Simulation summary

Al3Rh2NiZr2Hf in Amm2 / r²SCAN / average Bader charge of Hf 1.60 e / average Bader charge of Zr 1.57 e / average Bader charge of Ni -3.01 e / average Bader charge of Rh -2.53 e / average Bader charge of Al 1.11 e
LaIr4Sn6 in I-42m / r²SCAN / CIELAB lightness L* 75 / CIE 1976 a* coordinate -4 / b* coordinate in CIELAB colour space -1 / C* value in CIELAB color space 4